Calculated properties

Crystal; Space group; Case; Theory; Remark; Result
fluorinated (0001)-oriented alpha-phase Al2O3, fluorine areal density 10.2×10¹⁴ cm⁻²; -; top Al atom (originally bonded to 3 F and 3 O) carrying 2 HCOO (the surface has 2 F fewer), restructured surface, 1.37 nm² supercell; r²SCAN+rVV10; "the starting site has a lower form; the surface has many rebuilt forms, and lower ones may exist"; "net Bader charge on the Al atom 2.61 e; total Bader charge of the ligands -1.70 e; outward relaxation of the Al atom -0.02 Å; shortest aluminum–surface bond length 1.77 Å; residual coordination number of the Al atom to the surface 4"
(Gd,Sc):ZrO2, tetragonal P42/nmc, 6.25% Gd plus 6.25% Sc cation-site substitution with compensating vacancies on 3.12% of O sites; -; fully relaxed, single Zr28Gd2Sc2O62 SQS; r²SCAN+rVV10; not checked against measurements; "isotropic aggregate bulk modulus, (KV + KR)/2 188 GPa; shear modulus (Voigt–Reuss–Hill average) 57 GPa"
gas-phase ion-pair formation e⁻ + SnEtCl → SnEt⁺ + Cl⁻ + e⁻; -; -; B2GP-PLYP-D3(BJ)//ωB97X-D3(BJ); not checked against measurements; 0 K thermochemical limit for the reaction 7.12 eV
anatase titanium(IV) oxide; I41/amd; substitutional Ni on the Ti site (Ni_Ti); r²SCAN with HSE06 band edges; "less sure for a partly filled d or f shell; the host's gap is unsure; this method missed its lab check"; "ε(3+/2+) − Ev 0.54 eV; Ec − ε(3+/2+) 3.09 eV; ε(2+/0) − Ev 0.93 eV; Ec − ε(2+/0) 2.71 eV; ε(0/−) − Ev 1.62 eV; Ec − ε(0/−) 2.02 eV"
a-SiO2 (4.1 OH/nm²); -; "reaction O-H* + Hf(MeCp)2Me2 → O-Hf(MeCp)2Me* + CH4 (Hf(MeCp)2Me2 = dimethylbis(methylcyclopentadienyl)hafnium) at a full inhibitor layer of (dimethylamino)trimethylsilane (bound by SiMe3(NMe2) + H* → SiC3H9* + C2H7N; 2.8 per nm²), 1.45 nm² periodic slab, gas held at 10 Pa"; transition-state theory on optB88-vdW//r²SCAN+rVV10; "not checked against measurements; a spectator ligand has slipped on or left its metal; from a constrained structure, not a true saddle; one patch of a glass that a learned potential made; the slab has a lower form; with estimated vibrations"; "common logarithm of the net per-site reaction rate in s⁻¹ at 150 °C, competition from other reactions ignored -20.4; common logarithm of the net per-site reaction rate in s⁻¹ at 250 °C, competition from other reactions ignored -17.0; common logarithm of the net per-site reaction rate in s⁻¹ at 350 °C, competition from other reactions ignored -14.6"
hexagonal GaN (layered, basal planes fixed flat) with site occupancies of 4.17% Mg (cation) and 4.17% O (anion); -; fully relaxed, single Ga46Mg2N46O2 SQS; r²SCAN+rVV10; -; "average Bader charge of Ga 1.71 e; average Bader charge of Mg 1.72 e; average Bader charge of N -1.72 e; average Bader charge of O -1.44 e"
hafnium(IV) silicate (HfSiO4); I41/amd; Sn_i diffusion, path: the lowest for long-range travel along one line, charge +4; r2SCAN meta-GGA; "a rival form or path lies close; not checked against measurements"; "migration volume (positive if pressure raises the barrier) 1.1 Å3; strain derivative of the migration barrier for biaxial strain in the (001) plane (tensile positive) -186 meV/%; lowest (signed) strain coefficient of the migration energy among orientations, under uniaxial tension along [100] -157 meV/%; maximum strain derivative of the migration barrier over orientations, uniaxial stress along [100] (tensile strain positive) -19 meV/%"
β-trisilicon tetranitride; -; substitutional Ge on the Si site adjacent to substitutional O on the N site (Ge_Si–O_N), q = -1, N site (3 × Si, 1.73 Å); r2SCAN meta-GGA; such values missed their lab check; N 1s binding energy shift relative to defect-free bulk in the initial-state approximation (single atom 4.3 Å from the defect centre) -0.48 eV